When acetylacetone (enol) adsorbed on bare zinc-blende ZnS(110) (molecular adsorption, coverage 0.82 nm⁻²) is calculated with r2SCAN+rVV10, the minimum O-Zn distance between adsorbate O and surface Zn is 2.13 Å, the largest change in oxygen-hydrogen bond length on adsorption is -0.020 Å, the largest change in carbon-oxygen bond length on adsorption is 0.015 Å and the largest change in C–C bond distance upon adsorption is -0.011 Å.